* ordered W0.5Mo0.5Al (space group P4mm), (110) face, 6.8 Å slab: r2SCAN+rVV10 (remark: doubtful: it includes the strain energy of another functional's geometry) specific surface energy 2.29 J/m^2
* intermetallic Ca2Rh (space group Fm-3m), (111) face, 7.9 Å slab: DFT-HSE06 (remark: doubtful: it includes the strain energy of another functional's geometry) specific surface energy 0.52 J/m^2
* intermetallic Nb5Ga3 (space group I4/mcm), (101) face, 6.8 Å slab: BEEF-vdW (remark: doubtful: it includes the strain energy of another functional's geometry) specific surface energy 2.17 J/m^2
* C49 zirconium disilicide, (100) face, 9.2 Å slab: DFT-PBEsol specific surface energy 2.16 J/m^2